DFT results

RPBE on r2SCAN geometries predicts that the recoil ejection of HfF from the surface of hydroxylated monoclinic HfO2(001), with 7.6 bridging OH per nm², then modified (added HF: 5.7 per nm²) (outward-normal kick to the whole HfF group, 5 Hf-O and 1 Hf-F bonds to the surface, Hf 1.93 Å below the highest atom, 1.06 nm² cell, 0 K) (remark: not checked against measurements) has an energy required to fully detach neutral HfF without re-optimisation of either fragment of 18.09 eV. r²SCAN gives the recoil ejection of F from the surface of Si(111), with one H on each top Si atom, then modified (added HF: 1.7 per nm²) (kick along the outward normal to the F atom, which has 1 F-Si bond to the surface and lies 0.10 Å below the highest atom, 1.15 nm² cell at 0 K) (remark: this method missed its lab check on differences between elements' cohesive energies) a vertical dissociation energy for removing a neutral fluorine atom at fixed geometry of 6.57 eV. RPBE on r2SCAN geometries gives the recoil ejection of Cl from the surface of initially clean Mo(100) with 20.2 Cl atoms added per nm² (Cl recoil perpendicular to and away from the surface, site 2.27 Å below the outermost atom, 1 Cl–Mo surface bond, cell area 0.79 nm², 0 K) (remark: the same calculation in r2SCAN missed its lab check on differences between elements' cohesive energies) a vertical dissociation energy for removing a neutral chlorine atom at fixed geometry of 3.23 eV. PBEsol on r2SCAN geometries predicts that the recoil ejection of AlBr from the surface of initially bare Al(111), then modified (added Br: 3.6 per nm²) (kick along the outward normal to the group AlBr as a whole with ligands that it shared with its neighbours, which has 9 Al-Al and 1 Br-Al bonds to the surface and whose Al lies 2.66 Å below the highest atom, 0.83 nm² cell at 0 K) (remark: the same calculation in r2SCAN missed its lab check on differences between elements' cohesive energies) has an energy required to fully detach neutral AlBr without re-optimisation of either fragment of 2.92 eV. r2SCAN+rVV10 on r2SCAN geometries predicts that the recoil ejection of O from the surface of initially bare Cu(111), then modified (added O: 1.5 per nm²) (kick along the outward normal to the O atom, which has 3 O-Cu bonds to the surface and is outermost, 0.66 nm² cell at 0 K) (remark: the same calculation in r2SCAN missed its lab check on differences between elements' cohesive energies) has a vertical dissociation energy for removing a neutral oxygen atom at fixed geometry of 4.82 eV. r²SCAN gives the recoil ejection of O from the surface of clean Cu<sub>2</sub>O(111) surface (O atom 1.14 Å below the topmost atom, with 4 O-Cu bonds to the surface, recoil along the outward surface normal, 1.24 nm² cell, 0 K) (remark: not checked against measurements) a vertical dissociation energy for removing a neutral oxygen atom at fixed geometry of 6.71 eV. HSE06 on r2SCAN geometries gives the recoil ejection of GeO from the surface of surface formed when 6.3 O atoms per nm² are added to clean Ge(100) with p(2×2) dimer buckling (kick along the outward normal to the group GeO as a whole with ligands that it shared with its neighbours, which has 1 Ge-O and 1 O-Ge bonds to the surface and whose Ge is outermost, 1.28 nm² cell at 0 K) (remark: the same calculation in r2SCAN missed its lab check on differences between elements' cohesive energies) an energy required to fully detach neutral GeO without re-optimisation of either fragment of 5.92 eV. r²SCAN gives the recoil ejection of Cl from the surface of initially bare MgO(100), then modified (O replaced by 2 Cl: 0.7 per nm²) (kick along the outward normal to the Cl atom, which has 2 Cl-Mg bonds to the surface and is outermost, 1.41 nm² cell at 0 K) (remark: not checked against measurements) a vertical dissociation energy for removing a neutral chlorine atom at fixed geometry of 5.38 eV. r²SCAN predicts that the recoil ejection of H from the surface of α-cristobalite SiO<sub>2</sub>(101) slab with F coverage 4.9 nm⁻² and 0.6 nm⁻² of additional HF (H knocked outward at 0° to the surface normal, no atom higher, 1 H-O bond to the substrate, 1.63 nm² supercell at 0 K) (remark: not checked against measurements) has a vertical dissociation energy for removing a neutral hydrogen atom at fixed geometry of 5.57 eV. r2SCAN+rVV10 on r2SCAN geometries gives the recoil ejection of O from the surface of bare (110) surface of rutile SnO<sub>2</sub> (outermost O atom held by 2 O-Sn bonds to the surface, recoil direction 25° from the outward normal with random open azimuth, 1.29 nm² cell, 0 K) (remark: not checked against measurements; not converged with the k-mesh) a vertical dissociation energy for removing a neutral oxygen atom at fixed geometry of 5.60 eV. r2SCAN+rVV10 on r2SCAN geometries gives the recoil ejection of SiCl from the surface of β-Si3N4(0001) with 6.0 NH2 and 6.0 NH per nm², then modified (NH2 replaced by Cl: 0.7 per nm²) (kick along the outward normal to the group SiCl as a whole, which has 3 Si-N bonds to the surface and whose Si lies 2.30 Å below the highest atom, 1.50 nm² cell at 0 K) (remark: not checked against measurements) an energy required to fully detach neutral SiCl without re-optimisation of either fragment of 13.10 eV. PBEsol on r2SCAN geometries gives the recoil ejection of O from the surface of bare α-Al2O3(1-102) (kick along the outward normal to the O atom, which has 4 O-Al bonds to the surface and lies 0.92 Å below the highest atom, 1.22 nm² cell at 0 K) (remark: not checked against measurements) a vertical dissociation energy for removing a neutral oxygen atom at fixed geometry of 10.10 eV. r2SCAN+rVV10 on r2SCAN geometries predicts that the recoil ejection of O from the surface of reconstructed, unterminated β-Ga<sub>2</sub>O<sub>3</sub>(010) slab (O atom 1.53 Å below the topmost atom, with 3 O-Ga bonds to the surface, recoil along the outward surface normal, 1.37 nm² cell, 0 K) (remark: not checked against measurements) has a vertical dissociation energy for removing a neutral oxygen atom at fixed geometry of 7.22 eV. RPBE on r2SCAN geometries gives the recoil ejection of Ni from the surface of clean NiO(100) surface (Ni atom 0.01 Å below the topmost atom, with 5 Ni-O bonds to the surface, recoil along the outward surface normal, 1.38 nm² cell, 0 K) (remark: not checked against measurements) a vertical dissociation energy for removing a neutral nickel atom at fixed geometry of 5.12 eV. PBEsol on r2SCAN geometries predicts that the recoil ejection of Ti from the surface of initially clean TiN(100) with 11.2 O atoms added per nm² (kick along the outward normal to Ti, 1 Ti-N and 4 Ti-O bonds to the surface, 0.42 Å below the highest atom, 0.71 nm² cell at 0 K) (remark: not checked against measurements; the free atom's calculated spin isn't the real one's) has a vertical dissociation energy for removing a neutral titanium atom at fixed geometry of 19.29 eV. PBEsol on r2SCAN geometries gives the recoil ejection of WO2 from the surface of initially clean W(110) with 4.7 O atoms added per nm² (kick along the outward normal to the group WO2 as a whole with ligands that it shared with its neighbours, which has 10 W-W and 4 O-W bonds to the surface and whose W lies 1.15 Å below the highest atom, 0.85 nm² cell at 0 K) (remark: the same calculation in r2SCAN missed its lab check on differences between elements' cohesive energies) an energy required to fully detach neutral WO<sub>2</sub> without re-optimisation of either fragment of 16.93 eV. r²SCAN gives the recoil ejection of Ga from the surface of unterminated amorphous InGaZnO<sub>4</sub> (Ga atom 1.28 Å below the topmost atom, with 4 Ga-O bonds to the surface, recoil along the outward surface normal, 1.16 nm² cell, 0 K) (remark: not checked against measurements; a learned potential made the glass) a vertical dissociation energy for removing a neutral gallium atom at fixed geometry of 11.96 eV. r2SCAN+rVV10 on r2SCAN geometries gives the recoil ejection of Al from the surface of initially clean NiAl(110) with 4.3 Cl atoms added per nm² (kick along the outward normal to the Al atom, which has 6 Al-Ni, 4 Al-Al and 1 Al-Cl bonds to the surface and lies 1.92 Å below the highest atom, 0.92 nm² cell at 0 K) (remark: not checked against measurements) a vertical dissociation energy for removing a neutral aluminum atom at fixed geometry of 6.06 eV. PBEsol on r2SCAN geometries predicts that the recoil ejection of Sb from the surface of clean GaSb(110) surface (outermost Sb atom with 3 Sb-Ga bonds to the surface, recoil along the outward surface normal, 1.58 nm² cell, 0 K) (remark: not checked against measurements) has a vertical dissociation energy for removing a neutral antimony atom at fixed geometry of 5.36 eV. RPBE on r2SCAN geometries gives the recoil ejection of Cl from the surface of initially bare Ru(0001), then modified (added Cl: 15.9 per nm²) (kick along the outward normal to the Cl atom, which has 1 Cl-Ru bond to the surface and is outermost, 0.76 nm² cell at 0 K) (remark: the same calculation in r2SCAN missed its lab check on differences between elements' cohesive energies) a vertical dissociation energy for removing a neutral chlorine atom at fixed geometry of 2.51 eV. PBEsol on r2SCAN geometries predicts that the recoil ejection of F from the surface of H-capped Si<sub>0.5</sub>Ge<sub>0.5</sub>(100)-(2×1) surface (one H per dimer atom) in which 4.9 H per nm² have been exchanged for F (F knocked outward at 0° to the surface normal, no atom higher, 1 F-Si bond to the substrate, 1.22 nm² supercell at 0 K) (remark: not checked against measurements) has a vertical dissociation energy for removing a neutral fluorine atom at fixed geometry of 7.00 eV.